| Crystal | Symmetry | System | Method | Remark | Result |
|---|---|---|---|---|---|
| gallium zinc oxide (amorphous, 2 Ga per 1 Zn) | - | Ga atom (bonded to 5 O; 2.75 Å from the defect) at interstitial H (charge +1; as a hydroxyl; nearest metals Ga at 2.4 Å, Zn at 2.5 Å, Zn at 2.5 Å, Ga at 2.7 Å and Ga at 2.8 Å) | r²SCAN | such values missed their lab check; a learned potential made the glass | quadrupole coupling C_Q of ⁷¹Ga -15.0 MHz; field-gradient asymmetry η 0.51 |
| diffusion of the Al vacancy along the metastable form of the coincidence interface of Al3Sc(111) with N-terminated wurtzite AlN(000-1) | - | matched at 4:13 surface cells, rotated by 13.9°, AlN strained by 3.2% and 3.2% | GGA-PBEsol | the same calculation in r2SCAN missed its lab check; an idealized interface; the clean interface may be only metastable | segregation energy from the same defect in bulk Al3Sc (negative if bound) -1.16 eV |
| polar Pca2₁ phase of Hf0.5Zr0.5O2 with 3.12 cat.% Mg and compensating vacancies on 1.56% of O sites | - | (111)-oriented film, ε = -1% (biaxial), one Zr16Hf15MgO63 special quasirandom structure, monodomain, x1 along the long cell axis, x3 along P referenced to fluorite | r2SCAN+rVV10 | not checked against measurements | piezoelectric constant e33 -1.53 C/m²; piezoelectric constant e31 -1.23 C/m²; piezoelectric constant e32 -1.60 C/m²; piezoelectric constant e15 -0.19 C/m²; piezoelectric constant e24 0.68 C/m² |
| bare platinum(111) | - | reaction Hf(OtBu)4 → Hf(OtBu)3* + OtBu* (Hf(OtBu)4 = tetrakis(tert-butoxo)hafnium), lateral cell area: 1.67 nm² | rev-vdW-DF2//r2SCAN+rVV10 | r2SCAN+rVV10 missed its lab check on barriers; its electronic state is in doubt; the saddle may be that of another motion | activation barrier (from the adsorbed state) 0.82 eV; transition-state energy (relative to the separated reactants) -1.12 eV |
| substitutional Mo at an inner N site in a freestanding MoSi2N4 monolayer | - | - | rev-vdW-DF2 | such values missed their lab check | transition level above valence band (-1/-2) 2.84 eV; transition level below conduction band (-1/-2) -1.07 eV; transition level relative to the vacuum level (-1/-2) -2.74 eV |
| gaseous styrene | - | - | r2SCAN-D4//ωB97X-D3(BJ) | this method's mean absolute error is over its lab check's limit | vertical ionization energy 8.25 eV |
| V_O near the SiO2/Si(001) interface, model 2 | - | 2-coordinated site (all Si) in amorphous SiO2, 5.2 Å away from interface 1 | HISS | one site in one model; shallow levels aren't counted | stable charge across the gap of Si 0.00 e |
| native oxide of tungsten, modeled as amorphous WO3 with 4.1 OH per nm² | - | bis(ethylcyclopentadienyl)ruthenium adsorbed on a full inhibitor layer of bis(dimethylamino)dimethylsilane (bound by SiMe2(NMe2)2 + 2 H* → SiC4H13N* + C2H7N; 2.0 per nm²), less one molecule per cell,, lateral cell area: 1.46 nm² | transition-state theory on r2SCAN+rVV10 | not checked against measurements; one patch of a glass that a learned potential made; with estimated vibrations | Arrhenius activation energy of molecular desorption (250 °C) 0.98 eV; log10 of the prefactor of molecular desorption in s⁻¹ (250 °C) 18.2; log10 of the rate constant of molecular desorption in s⁻¹ (150 °C) 6.6; log10 of the rate constant of molecular desorption in s⁻¹ (250 °C) 8.8; log10 of the rate constant of molecular desorption in s⁻¹ (350 °C) 10.3 |
| AlTiN2 | I41/amd, #141 | vacancy-assisted platinum migration, ordered-alloy cell, substitutional defect at N as a complex with a N monovacancy | optB86b-vdW on r2SCAN geometries | the same calculation in r2SCAN missed its lab check | activation energy of diffusion at a fixed vacancy concentration 2.56 eV |
| clean RuAl(110) slab | - | F atom (in F4W; bonded to W, and to Ru of the surface) of reacted WF6 (split into F4W (on Al and Ru) and 2 × F (on Al and Ru)), adsorbed at a surface density of 1.00 × 10¹⁴ per cm² | r2SCAN ΔSCF on r2SCAN+rVV10 geometries | not checked against measurements; other products may be lower | core-level F 1s binding-energy shift (relative to F bonded to W in gaseous WF6, after adding the adsorbate-free surface's work function) -3.88 eV; initial-state part of the F 1s shift (relative to F bonded to W in gaseous WF6, after adding the adsorbate-free surface's work function) -0.96 eV; final-state (screening) part of the F 1s shift (relative to F bonded to W in gaseous WF6, after adding the adsorbate-free surface's work function) -2.92 eV |
| an adlayer of atomic F on Si-terminated Mo5Si3(110) | - | 1.01 nm² cell | harmonic free energies on r2SCAN+rVV10//rev-vdW-DF2 | not checked against measurements; rough, and ignores reactions; a lower bound, as no denser layer was counted | equilibrium coverage (200 °C, under 10 Pa of F2) 17.9 per nm²; equilibrium coverage (300 °C, under 10 Pa of F2) 17.9 per nm²; equilibrium coverage (400 °C, under 10 Pa of F2) 17.9 per nm² |
| TiN (100), bare | - | reaction acetone → C3H5O* + H* (by C-H scission, with the H going to the surface's N), lateral cell area: 1.16 nm² | rev-vdW-DF2//r2SCAN+rVV10 | not checked against measurements | reaction energy (from the separated reactants to the adsorbed products, with the surface annealed) -0.57 eV |
| amorphous SiO2 surface with an OH density of 4.1 nm⁻² | - | reaction O-H* + Hf(NMe2)4 → O-Hf(NMe2)3* + HNMe2 (Hf(NMe2)4 = tetrakis(dimethylamido)hafnium) at a full inhibitor layer of 1,2,4-triazole (bound by triazole + OH* → C2H2N3* + H2O; 3.4 per nm²), less one molecule per cell,, A = 1.45 nm², P = 10 Pa | transition-state theory on r2SCAN+rVV10 | not checked against measurements; from a constrained structure, not a true saddle; one patch of a glass that a learned potential made; the slab has a lower form; with estimated vibrations | log10 of the reverse rate constant in s⁻¹ (250 °C) 10.4; log10 of the reaction probability per collision (250 °C) 0.0 |
| Ga2O3 in the amorphous state | - | O atom (bonded to 3 Ga; 2.33 Å from the defect) at an O vacancy holding two H (charge 0; as two H on metals; the missing O was bonded to 4 Ga; nearest metals Ga at 1.8 Å, Ga at 2.1 Å, Ga at 2.2 Å, Ga at 2.3 Å and Ga at 3.2 Å) | LAK on r2SCAN geometries | such values missed their lab check; a learned potential made the glass | quadrupole coupling C_Q of ¹⁷O 4.05 MHz |
| biaxially strained Cl-covered Si(001)-(2×1), ε = −1.5% | - | reaction SiH4(g) + Cl* → H* + SiH3Cl(g) (exchange with a surface group; the two bonds swap partners) at a surface Si atom, 2.29 nm² slab cell | RPBE//r2SCAN+rVV10 | not checked against measurements | activation barrier (from the adsorbed state) 2.13 eV; transition-state energy (relative to the separated reactants) 2.19 eV; reverse barrier (from the adsorbed products) 1.25 eV |
| amorphous In-Ga-Zn oxide (In:Ga:Zn = 1:3:6) | - | Zn atom (bonded to 5 O at 1.91 to 2.27 Å), defect-free, quenched sample 1 | LAK on r2SCAN geometries | such values missed their lab check; a learned potential made the glass | quadrupole coupling C_Q of ⁶⁷Zn 23.3 MHz |
| an isolated pair of neutral F and Hf atoms | - | lowest electronic state found, relative to the separate atoms | scalar-relativistic ωB97M-V | not checked against measurements | interaction energy (0.2 Å apart) 10152.2 eV; interaction energy (0.25 Å apart) 6209.2 eV; interaction energy (0.3 Å apart) 4019.1 eV; interaction energy (0.35 Å apart) 2671.0 eV; interaction energy (0.4 Å apart) 1832.1 eV; interaction energy (0.45 Å apart) 1297.4 eV |
| polar Pca2₁ phase of HfO2 with 6.25 cat.% Al and compensating vacancies on 1.56% of O sites | - | in-plane lattice fixed to the polar phase's (001) plane at 0% biaxial strain, most stable orientation of this phase, one Hf30Al2O63 special quasirandom structure | r2SCAN+rVV10 | not checked against measurements | energy relative to the polar Pca21 film 0.0 meV per formula unit |
| a-In–Ga–Zn–O with cation ratio In:Ga:Zn = 3:1:2 | - | In atom (bonded to 5 O; 2.61 Å from the defect) at an O vacancy holding two H (charge +2; as one H on metal and a hydroxyl; the missing O was bonded to 1 In, 1 Ga and 2 Zn; nearest metals Zn at 1.7 Å, Ga at 2.0 Å, Zn at 2.1 Å, In at 3.0 Å and Ga at 3.4 Å) | LAK on r2SCAN geometries | such values missed their lab check, which had only other elements; a learned potential made the glass; includes a lasting rearrangement of the glass | quadrupole coupling C_Q of ¹¹⁵In -240 MHz |
| gaseous ZrCpMe2⁻ | - | singlet, anion of: (cyclopentadienyl)dimethylzirconium | B2GP-PLYP-D3(BJ)//ωB97X-D3(BJ) | a ground state's spin is unsure | electronic energy of the triplet relative to the singlet 0.09 eV |
| a-In–Ga–Zn–O with cation ratio In:Ga:Zn = 3:2:1 | - | In atom (with a share of the trapped electrons; neighbours O at 2.27, 2.28, 2.51 and 2.64 Å; nearest metal In at 2.96 Å; 1.62 Å from the defect) at an O vacancy (charge 0; the missing O was bonded to 2 In and 1 Zn; nearest metals In at 1.6 Å, In at 2.3 Å, Ga at 2.8 Å, Zn at 2.9 Å and Ga at 3.4 Å) | HSE06 ΔSCF on r2SCAN geometries | not checked against measurements; a learned potential made the glass | core-level In 3d binding-energy shift (relative to its element's mean in the defect-free film) 0.20 eV |
| a-InGaZnO4 obtained at a quenching rate of 3 K ps⁻¹ | - | Zn atom (neighbours O at 1.93, 1.99, 2.02 and 2.03 Å; nearest metal Zn at 3.03 Å; 2.16 Å from the defect) at an O vacancy (charge +2; the missing O was bonded to 2 Ga and 2 Zn; nearest metals Ga at 2.1 Å, Zn at 2.2 Å, Zn at 2.3 Å, Ga at 2.3 Å and In at 3.4 Å) | r²SCAN | not checked against measurements; a learned potential made the glass; without the cell's charged background, about 0.2 eV higher per unit of positive charge; with the core hole its sign may differ | initial-state Zn 1s binding-energy shift (relative to its element's mean in the defect-free film) 0.34 eV; initial-state Zn 1s binding-energy shift (relative to the same atom without the defect) 0.77 eV |
| gas-phase reaction Al(CH3)2Cp → Al(CH3)Cp + CH3 | - | - | rev-vdW-DF2//PBE0-D3(BJ) | not checked against measurements | reaction enthalpy at 298 K 304.9 kJ/mol |
| In11Ni6La5 | Cmmm, #65 | DFT-r2SCAN optimised structure, c_0 < a_0 < b_0 | HSE | - | product ρλ of resistivity and mean free path (constant mean free path, along a) 82.9 ×10⁻¹⁶ Ω m²; product ρλ of resistivity and mean free path (constant mean free path, along b) 97.9 ×10⁻¹⁶ Ω m²; product ρλ of resistivity and mean free path (constant mean free path, along c) 23.2 ×10⁻¹⁶ Ω m²; product ρλ of resistivity and mean free path (constant mean free path, from the conductivity's mean over directions) 45.9 ×10⁻¹⁶ Ω m² |